DFT results

Within r²SCAN, the Pd-Zn-Bi compound Pd9ZnBi2 [P4/mmm, No. 123] is found to have a computed electronic band gap Eg with SOC included of 0.00 eV.
Within r²SCAN+rVV10, the zinc tin arsenide ZnSn2As3 [Cc, No. 9] is found to have a computed electronic band gap Eg with SOC included of 0.00 eV.
Within r²SCAN, the Mn-Rh-Ir compound Mn2Rh9Ir [P4/mmm, No. 123] is found to have a computed electronic band gap Eg with SOC included of 0.00 eV.
Si2Te [Cmcm] was studied in HSE, where its computed electronic band gap Eg with SOC included equals 0.05 eV.
the lanthanum palladium indium phosphide La2Pd4InP3 [P-4m2, No. 115] was studied in HSE, where its computed electronic band gap Eg with SOC included equals 0.00 eV.
the scandium niobium tin carbide ScNb3Sn2C2 [P3m1, No. 156] was studied in r²SCAN, where its computed electronic band gap Eg with SOC included equals 0.00 eV.
Within r²SCAN, Fe3Au4 [I4/mmm] is found to have a computed electronic band gap Eg with SOC included of 0.00 eV.
the Ni-Ir-Cu compound Ni2IrCu [Cmmm, No. 65] was studied in r²SCAN, where its computed electronic band gap Eg with SOC included equals 0.00 eV.
the thallium plutonium oxide Tl6PuO12 [R-3, No. 148] was studied in r²SCAN, where its computed electronic band gap Eg with SOC included equals 0.00 eV.
the strontium scandium platinum arsenide Sr2ScPt3As4 [P-4m2, No. 115] was studied in r²SCAN, where its computed electronic band gap Eg with SOC included equals 0.00 eV.
Within r²SCAN, the W-Al compound W3Al [Pm-3n, No. 223] is found to have a computed electronic band gap Eg with SOC included of 0.00 eV.
Within r²SCAN, the Y-Mg-Pd-Sn compound YMg2Pd4Sn [R-3m, No. 166] is found to have a computed electronic band gap Eg with SOC included of 0.00 eV.
PtVS2 [P63/mmc] was studied in r²SCAN, where its computed electronic band gap Eg with SOC included equals 0.00 eV.
Within r²SCAN+rVV10, MgGaBi2 [P4/mmm] is found to have a computed electronic band gap Eg with SOC included of 0.00 eV.
Within r²SCAN, the Ti-Sn compound Ti8Sn [I4/mmm, No. 139] is found to have a computed electronic band gap Eg with SOC included of 0.00 eV.
Pt7InB2 [C222] was studied in r²SCAN, where its computed electronic band gap Eg with SOC included equals 0.00 eV.
Within r²SCAN, the thallium silver fluoride Tl2Ag2F7 [Cmmm, No. 65] is found to have a computed electronic band gap Eg with SOC included of 0.00 eV.
MnAu4Al [C2/m] was studied in r²SCAN, where its computed electronic band gap Eg with SOC included equals 0.00 eV.
the barium iron plutonium oxide Ba4FePu3O12 [P-1, No. 2] was studied in r²SCAN+U, where its computed electronic band gap Eg with SOC included equals 0.57 eV.
Ca2Pt4CuP3 [P-4m2] was studied in r²SCAN, where its computed electronic band gap Eg with SOC included equals 0.00 eV.
When CaTl3 (Pm-3m) is measured, the band gap is 0 eV (a metal, no gap). Within r²SCAN, the Ca-Tl compound CaTl3 [Pm-3m, No. 221] is found to have a computed electronic band gap Eg with SOC included of 0.00 eV.
Within HSE, the platinum antimonide Pt3Sb2 [Ibam, No. 72] is found to have a computed electronic band gap Eg with SOC included of 0.00 eV.
Within r²SCAN+rVV10, the lanthanum scandium antimonide LaSc5Sb6 [C2/m, No. 12] is found to have a computed electronic band gap Eg with SOC included of 0.00 eV.
Within HSE, the iridium niobium sulfide IrNb3S8 [C2/m, No. 12] is found to have a computed electronic band gap Eg with SOC included of 0.00 eV.